First-principles data

r²SCAN predicts that a (1 0 0)-oriented surface of Zr<sub>2</sub>(CN<sub>2</sub>)N<sub>2</sub> in P2<sub>1</sub>/c has a surface energy of 1.0 J/m2. r2SCAN+rVV10 predicts that a (11-21)-oriented surface of Cd<sub>5</sub>MnO<sub>4</sub>(OH)<sub>7</sub>F<sub>2</sub> in P3m1 (without spin polarization) has a surface energy of 0.4 J/m2. r²SCAN gives a (1 0 1)-oriented surface of BaMnSb<sub>2</sub> in I4/mmm a surface energy of 0.6 J/m2. r²SCAN gives a (1 0 1)-oriented surface of MnFe<sub>4</sub>Al<sub>3</sub> in I4/mmm a surface energy of 1.8 J/m2.